DFT results

La2RhBr2(0001) surface (P-3m1) / r²SCAN+D4 / surface energy: 0.08 J/m²
Hf2Cd(1 0 7) surface (I4/mmm) / r2SCAN / surface energy: 1.68 J/m²